Calculated properties

We ran DFT (r2SCAN) on a Ga atom (bonded to 4 O; 2.96 Å from the defect) at an O vacancy holding two H (charge 0; as two H on metals; the missing O was bonded to 2 Ga and 1 Zn; nearest metals Ga at 1.9 Å, Zn at 2.1 Å, Ga at 2.2 Å, In at 3.4 Å and Ga at 3.7 Å) in amorphous InGaZnO4 of low density (5.24 g/cm³) (remark: such values missed their lab check; a learned potential made the glass) and found that its nuclear quadrupole coupling constant C_Q of ⁷¹Ga is -17.9 MHz and its quadrupolar asymmetry parameter η_Q is 0.47.

When a Ga atom (bonded to 5 O; 3.78 Å from the defect) at interstitial H (charge -1; as H on metal; nearest metals Ga at 1.6 Å, Ga at 2.4 Å, Zn at 2.4 Å, Ga at 2.8 Å and Zn at 2.9 Å) in a-InGaZnO (In:Ga:Zn = 1:3:2) is calculated with DFT (r2SCAN) (remark: such values missed their lab check; a learned potential made the glass; usually not the lowest form at this charge; includes a lasting rearrangement of the glass), the nuclear quadrupole coupling constant C_Q of ⁷¹Ga is 25.5 MHz and the quadrupolar asymmetry parameter η_Q is 0.20.

When a Ga atom (bonded to 4 O; 3.31 Å from the defect) at an O vacancy (charge 0; the missing O was bonded to 4 Zn; nearest metals Zn at 1.4 Å, Zn at 1.9 Å, Zn at 1.9 Å, Ga at 3.3 Å and Zn at 3.5 Å) in amorphous Ga-Zn mixed oxide with a molar Ga-to-Zn ratio of 1:5 is calculated with HSE06 on r2SCAN geometries (remark: such values missed their lab check; a learned potential made the glass; the sign means little, as η is near 1), the nuclear quadrupole coupling constant C_Q of ⁷¹Ga is -17.7 MHz.

We ran HSE06 on r2SCAN geometries on a Ga atom (bonded to 5 O; to 4 O without the defect; 2.71 Å from the defect) at interstitial H (charge +1; as a hydroxyl; nearest metals Ga at 2.3 Å, In at 2.5 Å, In at 2.5 Å, Ga at 2.7 Å and Ga at 2.9 Å) in amorphous In-Ga mixed oxide with a molar In-to-Ga ratio of 1:2 (remark: such values missed their lab check; a learned potential made the glass) and found that its nuclear quadrupole coupling constant C_Q of ⁷¹Ga is -19.1 MHz.

When a Ga atom (bonded to 5 O; 3.73 Å from the defect) at interstitial H (charge +1; as a hydroxyl; nearest metals Ga at 2.4 Å, Ga at 2.5 Å, Ga at 2.6 Å, Ga at 2.6 Å and Ga at 2.7 Å) in amorphous Ga2O3 is calculated with LAK on r2SCAN geometries (remark: such values missed their lab check; a learned potential made the glass), the nuclear quadrupole coupling constant C_Q of ⁷¹Ga is 14.9 MHz.

We ran LAK on r2SCAN geometries on a Ga atom (bonded to 4 O; to 5 O without the defect; 2.14 Å from the defect) at an O vacancy holding one H (charge +1; as H on metal; the missing O was bonded to 2 In and 2 Ga; nearest metals Ga at 2.1 Å, In at 2.2 Å, In at 2.2 Å, Ga at 2.4 Å and In at 3.5 Å) in amorphous In-Ga-Zn oxide (In:Ga:Zn = 3:2:1) (remark: such values missed their lab check; a learned potential made the glass) and found that its nuclear quadrupole coupling constant C_Q of ⁷¹Ga is 9.7 MHz.

When a Ga atom (bonded to 4 O; to 5 O without the defect; 2.48 Å from the defect) at an O vacancy (charge +2; the missing O was bonded to 4 Ga; nearest metals Ga at 2.2 Å, Ga at 2.2 Å, Ga at 2.5 Å, Ga at 2.7 Å and Ga at 3.5 Å) in amorphous In-Ga oxide (In:Ga = 1:5) is calculated with LAK on r2SCAN geometries (remark: such values missed their lab check; a learned potential made the glass), the nuclear quadrupole coupling constant C_Q of ⁷¹Ga is 31.4 MHz.

We ran DFT (r2SCAN) on a Ga atom (bonded to 5 O; 3.98 Å from the defect) at interstitial H (charge +1; as a hydroxyl; nearest metals Ga at 2.5 Å, In at 2.7 Å, Ga at 2.8 Å, In at 3.1 Å and Ga at 3.2 Å) in amorphous In-Ga-Zn oxide (In:Ga:Zn = 1:4:1) (remark: such values missed their lab check; a learned potential made the glass) and found that its nuclear quadrupole coupling constant C_Q of ⁷¹Ga is -19.2 MHz and its quadrupolar asymmetry parameter η_Q is 0.47.

We ran LAK on r2SCAN geometries on a Ga atom (with a share of the trapped electrons; neighbours O at 1.89, 1.90 and 1.96 Å; nearest metal In at 2.87 Å; 1.43 Å from the defect) at an O vacancy (charge 0; the missing O was bonded to 1 In, 1 Ga and 1 Zn; nearest metals Ga at 1.4 Å, In at 1.8 Å, Zn at 2.0 Å, In at 3.6 Å and In at 3.8 Å) in a-InGaZnO (In:Ga:Zn = 2:1:1) (remark: such values missed their lab check; a learned potential made the glass) and found that its nuclear quadrupole coupling constant C_Q of ⁷¹Ga is -16.9 MHz and its quadrupolar asymmetry parameter η_Q is 0.74.

When a Ga atom (bonded to 4 O and 1 H; to 5 O without the defect; 1.91 Å from the defect) at an O vacancy holding two H (charge 0; as two H on metals; the missing O was bonded to 1 In and 2 Ga; nearest metals Ga at 1.9 Å, Ga at 2.0 Å, In at 2.2 Å, In at 3.2 Å and Ga at 3.2 Å) in amorphous In-Ga mixed oxide with a molar In-to-Ga ratio of 1:1 is calculated with DFT (r2SCAN) (remark: such values missed their lab check; a learned potential made the glass), the nuclear quadrupole coupling constant C_Q of ⁷¹Ga is -20.5 MHz and the quadrupolar asymmetry parameter η_Q is 0.81.

We ran HSE06 on r2SCAN geometries on a Ga atom (bonded to 4 O; 3.06 Å from the defect) at interstitial H (charge +1; as a hydroxyl; nearest metals Zn at 2.2 Å, Ga at 2.5 Å, Ga at 2.8 Å, Zn at 2.8 Å and In at 3.0 Å) in a-InGaZnO (In:Ga:Zn = 3:1:2) (remark: such values missed their lab check; a learned potential made the glass; the sign means little, as η is near 1) and found that its nuclear quadrupole coupling constant C_Q of ⁷¹Ga is -11.2 MHz.

When a Ga atom (bonded to 4 O; 3.70 Å from the defect) at an O vacancy holding one H (charge +1; as H on metal; the missing O was bonded to 2 Ga and 1 Zn; nearest metals Ga at 1.8 Å, Ga at 2.1 Å, Ga at 3.2 Å, Zn at 3.4 Å and Zn at 3.4 Å) in a-InGaZnO (In:Ga:Zn = 1:1:2) is calculated with LAK on r2SCAN geometries (remark: such values missed their lab check; a learned potential made the glass; includes a lasting rearrangement of the glass), the nuclear quadrupole coupling constant C_Q of ⁷¹Ga is 10.1 MHz.